First-principles data

reaction Ru(Me-amd)2(CO)2* → Ru(Me-amd)(CO)2* + Me-amd* on Al-terminated RuAl(100), Me-amd: N,N'-dimethylacetamidinate | harmonic transition-state theory on rev-vdW-DF2 (remark: this method missed its lab check on barriers; the saddle is mainly another motion than the bond's breaking) | log10 k_fwd (s⁻¹) at 200 °C 1.9 | log10 k_fwd (s⁻¹) at 300 °C 3.8 | log10 k_fwd (s⁻¹) at 400 °C 5.1 | log10 of the reverse rate constant in s⁻¹ at 300 °C, per site at unit coverages -26.5 | common logarithm of the reaction probability per molecule striking the surface from the gas at 300 °C -0.1
gas-phase reaction MoF4 → MoF3 + F | r2SCAN-D4//PBE0-D3(BJ) | ΔH_diss(298 K) of the bond 455.9 kJ/mol
volume diffusion of B in BCC W | DFT (r2SCAN) (remark: this method missed its lab check) | energy difference between substitutional B and the most stable state of B there 0.60 eV | interstitial B energy relative to the most stable B site there 0.00 eV
N-doped amorphous In-Zn-O (one N_O, In:Zn = 2:1), on a fourfold-coordinated O site with Zn (1.94, 2.03 Å) and In (2.19, 2.20 Å) neighbors in the defect-free host | DD-PBE0 (remark: a learned potential made the glass; not checked against measurements, and a related check on crystals missed; a single hole may be bound too weakly; one site in one model) | Ec − ε(0/+1) 0.69 eV | Ec − ε(-1/0) 0.84 eV | ε(0/+1) − Ev 1.85 eV | ε(-1/0) − Ev 1.71 eV
dried amorphous SiO2, with strained, exposed Si and 1.4 free OH per nm², reaction [C6H6N]* + Ru(tmm)(CO)3 → [C6H6N]Ru(tmm)(CO)2* + CO (Ru(tmm)(CO)3 = tricarbonyl(trimethylenemethane)ruthenium) at a full inhibitor layer of aniline (bound by aniline → C6H6N* + H*; 1.4 per nm²), 1.45 nm² cell, gas at 10 Pa | transition-state theory on r2SCAN+rVV10 (remark: not checked against measurements; an unconfirmed saddle; one patch of a glass that a learned potential made; the slab has a lower form; with estimated vibrations) | log10 of the attempt frequency for reaction from the adsorbed state in s⁻¹ at 250 °C 12.4 | log10 of the rate constant from the adsorbed state in s⁻¹ at 250 °C -5.2
YPd2Ge (Pnma), r2SCAN structure, axes c < b < a | hybrid DFT (HSE06) | Sharvin conductance per unit area through the (111) plane 0.207 ×10¹⁵ S/m²
aqueous conversion of [Ru(OH)4(H2O)2] (octahedral, triplet) to [Ru(OH)4(H2O)2] (octahedral, singlet) | PBE0-D3(BJ)/SMD//B3LYP-D4 with no outer waters (remark: not checked against measurements) | change in standard Gibbs free energy at 25 °C 33.4 kJ/mol
a-InGaZnO4 obtained at a quenching rate of 270 K ps⁻¹, Ga atom (bonded to 4 O; 3.32 Å from the defect) at an O vacancy holding one H (charge +1; as H on metal; the missing O was bonded to 2 In, 1 Ga and 1 Zn; nearest metals Ga at 1.8 Å, Zn at 2.2 Å, In at 2.6 Å, In at 2.8 Å and Ga at 3.3 Å) | DFT (r2SCAN) (remark: not checked against measurements; a learned potential made the glass; without the cell's charged background, about 0.2 eV higher per unit of positive charge; with the core hole its sign may differ) | initial-state Ga 1s core-level binding energy shift relative to the Ga average in the defect-free film 0.05 eV | initial-state ΔBE(Ga 1s) vs. the same atom without the defect 0.03 eV
AlN(10-10) fully covered with Al–NH2 and N–H groups (one adsorbate per top-layer Al or N), band of the rock of CH3 bonded to N (mixed with the rock of CH3 bonded to C; skeletal bend at N bonded to two C and Hf; the 3rd highest in wavenumber of 3 such; one mode per cell) at the reacting site after the step N-H* + Hf(NEtMe)4 → N-Hf(NEtMe)3* + HNEtMe, 0.9 nm² supercell | r2SCAN+rVV10 (remark: noisy force constants; the product may have lower forms) | harmonic vibrational frequency 558 cm^-1 | harmonic wavenumber with deuterium substituted for hydrogen 482 cm^-1
theta-Al2O3, Na hopping between interstitial positions, path: the lowest for long-range travel along one line, charge +1 | hybrid DFT (HSE06) (remark: a rival form or path lies close; not checked against measurements) | activation volume for migration (positive when the barrier increases with pressure) 1.0 Å3 | slope of migration energy vs. tensile biaxial strain in the (001) plane 2 meV/% | strain derivative of the migration barrier for uniaxial stress along [100] (tensile strain positive) 29 meV/%
gaseous SrCl⁺, singlet, cation of: strontium monochloride | ωB97X-D3(BJ) | Hirshfeld charge on Sr 1.35 e | Hirshfeld charge on Cl -0.35 e
H3PO4-induced splitting of Ga(OH)2(H2O)-NH2 (GaN model cluster) at its Ga–N bond under aqueous conditions, 3 added explicit waters, c(etchant) = 1 mol/L, via initial addition of the new group to the metal | ωB97M-V/SMD//B3LYP-D4 (remark: this method missed its lab check; the metal has fewer neighbors than in many solids, so may react far more easily than its film; the metal may hold too few waters; ωB97M-V's barriers on metals are below measured ones) | Gibbs free energy of activation ΔG‡ at 25 °C for the greatest climb from the reactants or any previously reached minimum 50.3 kJ/mol | log10 of the Eyring rate constant per bond (s⁻¹) at 25 °C and 1 M etchant 4.0